Computed values

* clean a-HfO2 surface, HfCl4 adsorbed on a full inhibitor layer of aniline (bound by aniline → C6H6N* + H*; 1.7 per nm²), 1.19 nm² periodic slab model: transition-state theory on optB88-vdW//r2SCAN+rVV10 (remark: not checked against measurements; one patch of a glass that a learned potential made; with estimated vibrations) Arrhenius activation energy of molecular desorption at 250 °C 2.07 eV, log10 of the molecular desorption rate constant in s⁻¹ at 150 °C -7.6, log10 of the molecular desorption rate constant in s⁻¹ at 250 °C -2.9, log10 of the molecular desorption rate constant in s⁻¹ at 350 °C 0.3